AgSn2 (R-3m, #166) by r2SCAN-L => average DOS within approximately ±0.2 eV of the Fermi level 0.414 states/eV per atom, ⟨vF⟩ 9.690 10⁵ m/s